First-principles data

* NiRhO3 (R-3): r²SCAN+U heat of formation -1.05 eV per atom